1. NbGa3(001)/SrO(100) contact, lattice match 2: r²SCAN+rVV10 with HSE06 band edges (remark: this method failed a lab check: a barrier's change between two metals on one substrate) electron barrier 1.32 eV, hole barrier 3.45 eV
2. Lu(10-10)/CaS(100) contact: r²SCAN+rVV10 with HSE06 band edges (remark: this method failed a lab check: a barrier's change between two metals on one substrate) electron barrier 0.247 eV, hole barrier 3.15 eV
3. Sc2C(01-11)/LiCl(100) contact: r²SCAN+rVV10 with HSE06 band edges (remark: this method failed a lab check: a barrier's change between two metals on one substrate) electron barrier 2.58 eV, hole barrier 5.31 eV
4. NbSe2/ML MoSSe (Se side down) junction: r²SCAN+rVV10 with HSE06 band edges (remark: this method failed a lab check: a barrier's change between two contacts, against spectra) electron barrier 1.73 eV, hole barrier 0.213 eV
5. Ni2B(110)/monoclinic HfO2(11-1) contact: r²SCAN+rVV10 with HSE06 band edges (remark: this method failed a lab check: a barrier's change between two metals on one substrate) electron barrier 2.02 eV, hole barrier 3.64 eV
6. In(101)/SrIn2P2(0001) contact: r²SCAN+rVV10 with HSE06 band edges (remark: this method failed a lab check: a barrier's change between two metals on one substrate) electron barrier 0.861 eV, hole barrier 0.142 eV
7. Fm-3m TaN(100) on P42/nmc HfO2(001): r²SCAN+rVV10 with HSE06 band edges (remark: this method failed a lab check: a barrier's change between two metals on one substrate) electron barrier 1.17 eV, hole barrier 5.14 eV
8. P42/mnm RuO2(110) on P42/mnm MgF2(110): r²SCAN+rVV10 with HSE06 band edges (remark: this method failed a lab check: a barrier's change between two metals on one substrate) electron barrier 4.76 eV, hole barrier 4.87 eV
9. Im-3m Fe(111) on F-43m BAs(111)B, fit 2: r²SCAN+rVV10 with HSE06 band edges (remark: this method failed a lab check: a barrier's change between two metals on one substrate) electron barrier 1.55 eV, hole barrier 0.207 eV
10. In on Si(110): r²SCAN with HSE06 band edges electron barrier 0.710 eV, hole barrier 0.409 eV; vs experiment: In on Si: Schottky barrier for electrons 0.66 eV (n-type Si, electrochemically deposited polycrystalline metal, I-V)
11. InGaAs2(110)/Be interface: r²SCAN with HSE06 band edges (remark: this method failed a lab check: a barrier's change between two contacts on one III–V crystal; this method failed a lab check: a barrier's change between two nitrides or other such compounds on Si or Ge) electron barrier -0.323 eV, hole barrier 0.841 eV
12. Re(10-10)/ML MoSe2 junction: r²SCAN+rVV10 with HSE06 band edges (remark: this method failed a lab check: a barrier's change between two contacts, against spectra) electron barrier 0.727 eV, hole barrier 1.08 eV
13. I4/mmm In(101) on P63/mmc CuAlO2(10-10): r²SCAN+rVV10 with HSE06 band edges (remark: this method failed a lab check: a barrier's change between two metals on one substrate) electron barrier 1.10 eV, hole barrier 2.40 eV
14. Ge(001)/Eu interface: r²SCAN with HSE06 band edges electron barrier 0.271 eV, hole barrier 0.382 eV
15. Pnma Ni3B(010) on R-3m B6O(10-11): r²SCAN+rVV10 with HSE06 band edges (remark: this method failed a lab check: a barrier's change between two metals on one substrate) electron barrier 1.30 eV, hole barrier 1.50 eV
16. monolayer SnO on VN(100): r²SCAN+rVV10 with HSE06 band edges (remark: this method failed a lab check: a barrier's change between two contacts, against spectra) electron barrier 1.42 eV, hole barrier 2.57 eV